a-HfO2 on a-InGaZnO4, In atom (bonded to 5 O at 2.06 to 2.28 Å; 4.1 Å from the defect's centre; 2.5 Å into the amorphous InGaZnO4 from the interface) at an O vacancy with added H (charge +3; 0.2 Å into the amorphous InGaZnO4 from the interface) in a stack
functional: HSE
remark: one small model of the interface; includes a wider rearrangement of the stack; atoms move off their sites; the passivant doesn't stay bonded at the defect
net charge on In from ground-state IAO population analysis: 1.20 e

amorphous Al2O3 on amorphous InGaZnO4, In atom (bonded to 6 O at 2.08 to 2.42 Å; 3.3 Å from the defect's centre; 4.4 Å into the amorphous InGaZnO4 from the interface) at a Ga vacancy with added 2 H (charge -1; 2.0 Å into the amorphous InGaZnO4 from the interface) in a stack
functional: HSE
remark: one small model of the interface; includes a wider rearrangement of the stack; a lower structure may be missing
net charge on In from ground-state IAO population analysis: 1.18 e

a-SiO2 on a-InGaZnO4, In atom (bonded to 6 O at 2.07 to 2.32 Å; 2.0 Å into the amorphous InGaZnO4 from the interface) in a stack
functional: HSE
remark: one small model of the interface
net charge on In from ground-state IAO population analysis: 1.19 e

a-HfO2 on a-InGa3Zn2O8, In atom (bonded to 5 O at 2.04 to 2.27 Å; 2.3 Å from the defect's centre; 3.4 Å into the amorphous InGa3Zn2O8 from the interface) at an O vacancy (charge +2; 4.1 Å into the amorphous InGa3Zn2O8 from the interface) in a stack
functional: HSE
remark: one small model of the interface; includes a wider rearrangement of the stack; atoms move off their sites
net charge on In from ground-state IAO population analysis: 1.23 e